amorphous In-Ga-Zn-O (In:Ga:Zn = 2:1:3), O atom (neighbours Zn at 1.92 Å (which has 4 O), Zn at 2.02 Å (4 O), In at 2.16 Å (5 O), Zn at 2.16 Å (4 O); 2.25 Å from the defect) at an O vacancy (charge 0; the missing O was bonded to 3 In and 1 Zn; nearest metals In at 1.9 Å, Zn at 2.3 Å, In at 2.4 Å, In at 2.5 Å and Zn at 2.8 Å) by LAK with a full core hole on r²SCAN geometries (remark: such values missed their lab check; a learned potential made the glass; it may ionize in a larger cell) → O K-edge NEXAFS onset shift referenced to the same atom without the defect -0.13 eV, O K-edge XAS centroid shift vs. the same atom in the defect-free structure -0.46 eV
AlI2(ads) → AlI(ads) + I(ads) on Al/Cu-terminated θ-CuAl2(101) by RPBE//rev-vdW-DF2 → activation energy from the adsorbed reactant 0.30 eV
first TS on the In–N cleavage pathway for attack of HF together with H3O⁺ on the InN model cluster InF2(H2O)-NHIn(OH)2(H2O) in water, 3 further explicit waters, etchant at 1 mol/L, its parts already together, a path on which the metal first binds the new group; at this point: In-F forms by ωB97M-V/SMD//B3LYP-D4 → In–N(leaving group) Wiberg bond index 0.51, IAO charge on the central In atom 1.65 e, leaving-nitrogen IAO charge -0.99 e, Wiberg index for the partially formed In-F bond 0.09
monolayer H-MoTe2 on a polar CuGaP2Se6 monolayer, √3×√3 on 1×1 cells, rotated by 30°, the polar layer strained to fit, the polar layer's dipole towards H-MoTe2, which lies on its side with the Cu by rev-vdW-DF2 (remark: not checked against measurements; the polarity is only the starting one, as the polar layer doesn't keep both) → Ev vs. top-surface vacuum level -5.045 eV, conduction band minimum relative to the top vacuum level -4.406 eV
the reaction HCOOH* → HCO* + OH* on Ir(111) precovered with 1.9 (MeCp) per nm², 1.61 nm² cell by r²SCAN+rVV10//rev-vdW-DF2 (remark: the same calculation in rev-vdW-DF2 missed its lab check on clean surfaces' barriers; the clean surface's cell may differ in width) → transition-state destabilization relative to the clean surface, both energies referenced to the gas (positive = less stable) 0.05 eV
dissociation of adsorbed Si3H8 into SiH3SiH2SiH2* and H* on the Ru/Si-terminated (110) surface of CsCl-type RuSi at an extra Si precoverage of 14.4 nm⁻², periodic surface cell of 0.97 square nanometres by optB88-vdW//rev-vdW-DF2 (remark: not checked against measurements; the surface itself rearranges) → reaction energy with each species adsorbed separately -0.59 eV
hydroxylated monoclinic ZrO2(-111), with 4.5 bridging OH per nm², C atom (bonded to 3 H and Si; one of 3 alike) of intact adsorbed SiMe3(OMe), coverage 0.75 per nm² by HSE06 ΔSCF on r²SCAN+rVV10 geometries (remark: its lab check passed, but had no case like this; a bond of the surface opens) → C 1s core ionization energy (relative to the vacuum level of the surface with no adsorbate, calibrated using one experimental peak) 289.59 eV
HfO2(-111) (monoclinic, hydroxylated, 2.3 terminal OH + 2.3 bridging OH + 2.3 H2O per nm²), Si atom (in SiH3; bonded to 3 H, and to O of the surface) of the adsorbed product of the step O-H* + SiH3(NiPr2) → O-SiH3* + HNiPr2, coverage 0.76 × 10¹⁴ cm⁻² by r²SCAN on r²SCAN+rVV10 geometries (remark: the product may have lower forms) → net Bader charge of the silicon atom in the ground state 2.79 e, Bader atomic charge q(Si) in the core-hole final state, hole charge counted 2.23 e, number of electrons gained by the adsorbate on core-hole formation from Bader analysis, which overestimates the charge transfer 0.35
the reaction SiH3Cl* → SiH2Cl* + H* on Si-terminated C54-TiSi2(111) precovered with 1.7 C6H6 per nm², 1.82 nm² cell by RPBE//rev-vdW-DF2 → Ea of the reverse step, with the products adsorbed apart as the reference 0.63 eV, apparent activation barrier, referenced to the gas-phase reactant 0.37 eV
amorphous In-Ga-Zn oxide (In:Ga:Zn = 3:2:1), O atom (bonded to 1 In and 2 Ga; 3.93 Å from the defect) at an O vacancy (charge +2; the missing O was bonded to 1 In and 2 Ga; nearest metals In at 1.9 Å, Ga at 2.2 Å, Ga at 2.7 Å, Ga at 3.4 Å and Ga at 3.5 Å) by r²SCAN (remark: not checked against measurements; a learned potential made the glass; includes a lasting rearrangement of the glass; without the cell's charged background, about 0.2 eV higher per unit of positive charge; with the core hole its sign may differ) → O 1s XPS binding energy shift (initial-state approximation) referenced to the mean of all O sites in the defect-free film -0.65 eV, initial-state O 1s core-level binding energy shift relative to the same atom in the defect-free structure -0.62 eV
the gas-phase ion-pair formation e⁻ + ScCl3(NCMe) → ScCl2(NCMe)⁺ + Cl⁻ + e⁻, NCMe: acetonitrile by CCSD(T)//ωB97X-D3(BJ) (remark: not checked against measurements) → thermochemical threshold Eth(0 K) 7.62 eV
Ge vacancy near the interface of pseudomorphic Si on Si0.75Ge0.25(001), 2.1 Å into the Si0.75Ge0.25 from interface 1, at a site bonded to 4 Si, Fermi level at the VBM of Si0.75Ge0.25, against Ge by HSE06 (remark: one site in one model; a nearby site is lower; a lower state of another sort isn't counted; not checked against measurements) → formation energy, charge state 0 4.29 eV, formation energy, charge state -1 4.76 eV
hydrogenated amorphous silicon, with 10% H (modelled as H12Si108), reaction Si-H + CH3OH → Si-OCH3 + H2 of one molecule with one Si-H bond, at one 1.5 Å bond picked for a low transition state, with the attacked Si bonded to H at 1.50, Si at 2.32, Si at 2.36 and Si at 2.37 Å, and the leaving H to 1 Si, before the molecule comes by r²SCAN+rVV10 (remark: a learned potential made the glass) → q_Bader(attacked Si) 0.71 e, Bader charge of the leaving hydrogen -0.63 e
cubic BN (space group F-43m), hydrogen at an interstitial site complexed with a sulfur-for-nitrogen substitution, q = 0 by r²SCAN → mean Bader charge per atom for 3 N atoms lying 4.0 Å from the defect center -2.19 e, B Bader charge (one atom, 4.5 Å from the defect center) 2.19 e
rutile GeO2 (P42/mnm) doped with Mo on 2.08% of the Ge sites (7.5×10²⁰ cm⁻³), periodically repeated neutral dopants, lattice constants fixed at the undoped r2SCAN values, no SOC by LAK on r²SCAN geometries (remark: not checked against measurements) → calculated mean position of the second-lowest majority-spin Mo d level in the band gap above the VBM 1.92 eV, calculated bottom of the second-lowest majority-spin Mo d level in the gap (above the valence band edge) 1.92 eV, calculated top of the second-lowest majority-spin Mo d level in the gap (above the valence band edge) 1.93 eV, filling of the second-lowest majority-spin Mo d level in the gap 100 %, share on Mo of the second-lowest majority-spin Mo d level in the gap 70 %
Hf at the Σ5 (210)[001] symmetric tilt grain boundary in bcc Mo, one solute atom per 0.89 nm² by PBEsol (remark: the same calculation in r2SCAN missed its lab check) → E_seg,min (from a bulk Mo substitutional site, negative if bound) -0.51 eV
amorphous In-Ga-Zn-O (In:Ga:Zn = 3:1:2), O atom (bonded to 1 In, 1 Ga and 1 Zn; to 1 In, 1 Ga and 2 Zn without the defect; 2.91 Å from the defect) at an O vacancy holding two H (charge +2; as one H on metal and a hydroxyl; the missing O was bonded to 1 In and 2 Zn; nearest metals Zn at 1.9 Å, Zn at 2.0 Å, In at 2.1 Å, In at 3.3 Å and Ga at 3.4 Å) by r²SCAN (remark: not checked against measurements; a learned potential made the glass; without the cell's charged background, about 0.2 eV higher per unit of positive charge; with the core hole its sign may differ) → O 1s XPS binding energy shift (initial-state approximation) referenced to the mean of all O sites in the defect-free film 0.39 eV, initial-state O 1s core-level binding energy shift relative to the same atom in the defect-free structure 0.25 eV
amorphous In-Ga-Zn-O (In:Ga:Zn = 2:1:1), O atom (neighbours Ga at 1.82 Å (which has 4 O), Zn at 1.92 Å (4 O), In at 2.06 Å (5 O)), pristine structure from quench run 7, 1 eV line broadening, absolute energy scale set by the measured peak of ZnO by r²SCAN with a full core hole (remark: not checked against measurements; a learned potential made the glass) → O K-edge σ_abs at peak 1 of 4 1.27 Mb, oxygen K-edge photoabsorption cross section at peak 2 of 4 1.03 Mb, O K-edge absorption cross section at the 3rd of 4 peaks 0.57 Mb, O K-edge XAS peak cross-section (peak 4 of 4) 0.38 Mb
Si-N bond breaking in silicon nitride (modeled by the cluster Si(OH)2F-NHSiH3) by an aqueous etchant of HF plus H3PO4, with 3 extra water molecules treated explicitly, 1 mol L⁻¹ preassembled etchant, via an associative pathway by ωB97M-V/C-PCM//B3LYP-D4 (remark: this method missed its lab check) → relative Gibbs energy of intermediate 3 (adduct, 25 °C, separated reactants = 0) -8.8 kJ/mol, ΔG(isolated reactants → Si–N cleavage TS4) at 25 °C -3.5 kJ/mol, ΔG(separated reactants → product complex) at 25 °C -46.2 kJ/mol
SiH3CH3 on the Si-terminated CoSi2(111) surface with a precoverage of 4.0 Cp per nm², periodic surface cell of 1.49 square nanometres by rev-vdW-DF2 (remark: this method missed its lab check on clean surfaces; the layer has a lower arrangement that the search missed) → E_ads (negative if bound) -0.34 eV
reaction of Si(NHSiH3)3-NH2 (Si3N4 cluster model) with two HF in water to break the Si–N bond, with 3 extra water molecules treated explicitly, 1 mol L⁻¹ preassembled etchant, via an associative pathway by r²SCAN-D4/SMD//B3LYP-D4 (remark: this method missed its lab check; ωB97M-V's Si-N barriers are far below those from measured etch rates) → ΔG‡ at 25 °C (maximum rise in G from the reactants or any prior minimum) 28.0 kJ/mol, log₁₀(k_TST/s⁻¹) per bond (25 °C, [preassociated etchant] = 1 M) 7.9
rearranged form of bare β-Si3N4(0001), one impact of a neutral 25 eV H atom, incident along the normal, aimed at a point 0.1 Å from the highest Si atom, on a line that passes 0.10 Å from Si 0.6 Å below the top and 1.66 Å from N at the top, slab at 0 K, depths below the host's highest atom, negative above it by r²SCAN molecular dynamics (remark: the pseudopotentials make the closest collision's repulsion too low; one trajectory, not a mean) → depth z of the projectile 0.1 fs into the simulation -2.46 Å, depth z of the projectile 1 fs into the simulation -1.83 Å, depth z of the projectile 1.9 fs into the simulation -1.20 Å, depth z of the projectile 2.9 fs into the simulation -0.57 Å, depth z of the projectile 4 fs into the simulation -0.05 Å, depth z of the projectile 4.6 fs into the simulation -0.16 Å
4H-SiC (space group P6_3mc), mercury-for-silicon substitution, 4H polytype, charge +1, spin 3/2, on the hexagonal site of Si, about C3v symmetry, nucleus: C with 4 Si at 1.88 to 1.89 Å, 2.88 Å from the atom with the most spin, mean of 6 alike by PBEsol on HSE06 geometries → ¹³C Fermi contact term a 2.71 MHz, dipolar part of the ¹³C hyperfine interaction, (A∥ − A_iso)/2 1.55 MHz, Voronoi spin population of the atom 0.045 electrons
antiferrodistortive SrTiO3, aluminum-for-titanium substitution, spin magnetic moments of 1 and 0 μB in charge states 0 and -1, respectively by HISS (remark: one charge is never the lowest (negative U); depends on the cell's size; may include a distortion of the host itself; from an extrapolated curve; such barriers missed their lab check, and real ones can be far lower) → electron capture barrier from Marcus theory (initial charge state 0) 0.71 eV, ΔEb for hole capture, q = -1 (classical, from potential energy curves along the configuration coordinate) 0.07 eV, Marcus barrier for hole capture in charge state -1 0.07 eV
reaction Ni(EtCp)2* → Ni(cyclo[C(CHCH3)CHCHCHCH])(EtCp)* + H* on Al/Ni-terminated NiAl(110) precovered with 21.9 Ni per nm², periodic surface cell of 1.64 square nanometres by RPBE//rev-vdW-DF2 (remark: the program warned about an electronic state) → activation energy from the adsorbed reactant 0.81 eV, apparent activation barrier, referenced to the gas-phase reactant 0.24 eV
gaseous SnH3(NMe2), name: (dimethylamido)trihydridotin by binary-encounter-Bethe (BEB) theory on G0W0 levels//ωB97X-D3(BJ) (remark: this method missed its lab check) → peak electron-impact total ionization cross section (TICS) 14.0 Å²
gaseous ClO3F, name: fluorotrioxochlorine by binary-encounter-Bethe (BEB) theory on G0W0 levels//ωB97X-D3(BJ) (remark: not checked against measurements) → position of the maximum in the electron ionisation cross-section 108 eV
gaseous SnMe3(tBu), name: (tert-butyl)trimethyltin by binary-encounter-Bethe (BEB) theory on G0W0 levels//ωB97X-D3(BJ) (remark: this method missed its lab check) → peak electron-impact total ionization cross section (TICS) 26.3 Å²
amorphous In-Ga-Zn oxide (In:Ga:Zn = 1:3:6), Ga atom (bonded to 5 O; 3.02 Å from the defect) at an O vacancy holding one H (charge -1; as H on metal; the missing O was bonded to 3 In and 1 Zn; nearest metals In at 2.1 Å, Zn at 2.3 Å, In at 2.4 Å, In at 2.4 Å and In at 3.1 Å) by HSE06 on r²SCAN geometries (remark: such values missed their lab check; a learned potential made the glass; it may ionize in a larger cell; metals trap two of the electrons, and in HSE06 such forms are almost never as stable as charge +1) → ⁷¹Ga quadrupole coupling C_Q (eQV_zz/h) 18.7 MHz
cubic Ga7AlAs8 (space group F-43m), carbon at an interstitial site, chemically ordered alloy by DD-RSH-CAM (remark: a lower state may be missing; this method missed its lab check) → highest stable charge state 1 e
pristine (100) facet of Cu, ordered monolayer of the sulfonic acid C4H10O3S (R-SO3H → RSO3* + ½ H2, R = butyl), packing density 4.51 molecules/nm², 2 per supercell by BEEF-vdW on rev-vdW-DF2 geometries (remark: not checked against measurements) → grafting energy per molecule from the vapour onto the ungrafted surface (favourable when negative) -1.23 eV, work function of the unfunctionalized surface 4.73 eV
barium-doped ZrO2 in the polar Pca2_1 phase, Ba on 6.25% of cation sites with compensating V_O on 3.12% of O sites, coherent with the (001) plane of the polar phase at 0% biaxial strain, in its own most stable orientation, one SQS supercell (Zr30Ba2O62) by r²SCAN (remark: not checked against measurements) → total energy difference with respect to the Pca2_1 ferroelectric film 0.0 meV per formula unit